We ran G0W0@ωB97X-D3(BJ)//ωB97X-D3(BJ) on gaseous Co(SiCl3)(CO) (name: carbonyl(trichlorosilyl)cobalt) (remark: not checked against measurements) and found that its binding energy of occupied level 1 (counted from the highest, with levels of like energy grouped) is 9.2 eV, its binding energy of occupied level 2 (counted from the highest, with levels of like energy grouped) is 9.4 eV, its binding energy of occupied level 3 (counted from the highest, with levels of like energy grouped) is 9.5 eV, its binding energy of occupied level 4 (counted from the highest, with levels of like energy grouped) is 10.9 eV, its binding energy of occupied level 5 (counted from the highest, with levels of like energy grouped) is 11.2 eV and its binding energy of occupied level 6 (counted from the highest, with levels of like energy grouped) is 11.2 eV.
We ran DD-r²SCAN on a substitutional fluorine impurity at the oxygen site (FO) in ZrSiO4 (zirconium silicate) [No. 141] (spin state with total moment 0 μB for defect charge +1 and 1 μB for defect charge 0) (remark: one charge is never the lowest (negative U); such values missed their lab check) and found that its vertical emission energy if radiative (electron capture at charge +1) is 0.33 eV, its vertical photoionization energy (electron release from charge 0) is 2.34 eV, its vertical emission energy if radiative (hole capture at charge 0) is 5.34 eV and its vertical photoionization energy (hole release from charge +1) is 7.35 eV.
When WOCl4* on Si-terminated tetragonal WSi2(112) with W* preadsorbed at 18.5 nm⁻² (in-plane cell area 1.24 nm²) is calculated with rev-vdW-DF2 (remark: an adsorbed state may be short-lived; it may split as it lands; the layer is metastable), the shortest bond from adsorbate W to surface W is 2.63 Å, the shortest bond from adsorbate Cl to surface W is 2.42 Å, the shortest bond from adsorbate O to surface W is 2.06 Å, the longest W-Cl bond length within the adsorbate is 2.76 Å and the W-O bond length within the adsorbate is 1.96 Å.
When I_i migration in OsAl [No. 221] (I on an Al site with the Al atom pushed out at rest, highest saddle for 3D diffusion, I coordinated by 3 Os and 6 Al, host Os displaced from lattice sites) is calculated with r2SCAN (remark: rough, from a coarse k-mesh), the relaxation volume is 36.7 Å³.
We ran PBEsol on r²SCAN geometries on Ru-site Ge in amorphous Ru50Zr50 (averaged over the different sites) (remark: not checked against measurements; a learned potential made the glass; sites were chosen for an easy hop of the host's atom) and found that its binding energy to a neighbouring Ru vacancy (positive if they attract) is 0.07 eV and its barrier to hop into a neighbouring Ru vacancy is 1.17 eV.
When an N atom (in a molecule with no bond to the surface; bonded to 2 C and Zr; one of 4 alike) of intact adsorbed Zr(NEtMe)4 on α-cristobalite SiO2 (101) with a trimethylsiloxy grafting density of 2.4 nm⁻² and a surface OH density of 2.4 nm⁻² (coverage 0.61 × 10¹⁴ cm⁻²) is calculated with PBEsol ΔSCF on r²SCAN+rVV10 geometries (remark: its lab check passed, but had no case like this; one of several forms of this termination), the core-level N 1s binding energy (from the vacuum level of the adsorbate-free surface, calibrated to one measured line) is 402.01 eV.
We ran PBEsol ΔSCF on r²SCAN geometries on the silicon-scandium pair (SiAl–ScAl) in AlN (aluminum nitride) (charge +1, atom: N with 1 Si at 1.75 Å, 2 Al at 1.91 to 1.93 Å and 1 Sc at 2.09 Å, 1.7 Å from the defect) (remark: such values missed their lab check) and found that its core-level N 1s binding-energy shift (relative to the perfect crystal) is 0.81 eV.
When an O atom (neighbours Ga at 2.03 Å (which has 5 O), In at 2.08 Å (5 O), In at 2.11 Å (6 O), Ga at 2.12 Å (6 O)) in amorphous In-Ga mixed oxide with a molar In-to-Ga ratio of 1:2 (quenched structure 2, no defects, broadening of 1 eV, energy axis shifted so the ZnO peak matches experiment) is calculated with r²SCAN with a full core hole (remark: not checked against measurements; a learned potential made the glass), the peak cross-section of the O K-edge absorption (1st of 2 peaks) is 0.85 Mb and the peak cross-section of the O K-edge absorption (2nd of 2 peaks) is 0.90 Mb.